DFT results

According to PBEsol, CuPS3 in P42/mnm (+3.6% uniaxial strain along [001], other dimensions held) (remark: without LO-TO splitting) has an ω$_{max}$(Γ) of 550 cm⁻¹.